When MgMnC2O6 (space group R-3) (-1% biaxial strain in the (10-10) plane) is calculated with HSE06, the magnetic moment is 0.50 Bohr magnetons per atom.

When tetragonal barium peroxide (+1.5% axial strain along [001] at fixed cross-section) is calculated with MACE-MPA-0 (machine-learned potential), the strain energy is 1.662 meV atom⁻¹ and the σ_uniaxial (tensile > 0) is 1.933 GPa.

When Ba2TcH7 (space group Cm) ([001], [010] shear strain component = +2.25%) is calculated with HSE06, the min. optical phonon freq. at Γ (imag. as negative) is 47.02 cm⁻¹.

When CuAgZnGeS4 (space group I-4) ([110], [001] shear strain component = +3.38%) is calculated with PBEsol, the strain energy is 2.657 meV atom⁻¹ and the shearing stress is 1.290 GPa.

When Ba2Ag2Cd2S5 (space group C2/m) is calculated with r²SCAN+D4, the V/N is 24.2 Å^3/atom.

We ran PBEsol on pyrochlore Lu2Ti2O7 (space group Fd-3m) (+0.5% uniaxial strain along [001]) and found that its V/N is 11.3 Å^3/atom.

We ran PBEsol on SrLu2S2H4 (space group I4/mmm) (remark: doubtful: the gap is so narrow that the bands may be inverted) and found that its CBM effective mass is 0.66 mₑ.

When PtSe (space group P42/mmc) is calculated with PBEsol, the formation enthalpy is -0.25 eV atom⁻¹.

We ran PET-OMat-S (machine-learned potential) on ordered Sc0.25Ga0.25Al0.5N (space group Cmmm) (+2.4% axial strain along [100] at fixed cross-section) and found that its strain energy is 7.401 meV atom⁻¹ and its σ_uniaxial (tensile > 0) is 10.03 GPa.

We ran PBEsol+D3(BJ) on Mg3SSe2 (space group Immm) and found that its calculated min. direct gap is 2.055 eV.

When Na2MgGeTe4 (space group I-4) is calculated with r2SCAN (remark: doubtful: it relaxed to a cell whose proportions differ from the given one's by over 8%), the elastic constant C13 is 19.36 GPa, the elastic constant C33 is 16.12 GPa, the elastic constant C44 is 10.35 GPa, the Hill-averaged Poisson ratio is 0.387, the aggregate compressional wave velocity VP is 2.562 km/s and the speed of sound (shear waves, polycrystal) is 1.101 km/s.

When VGeO4 (space group I-4) (ε_[001] = -2%, uniaxial) is calculated with PET-OMat-S (machine-learned potential), the min. optical phonon freq. at Γ (imag. as negative) is 119.5 cm⁻¹.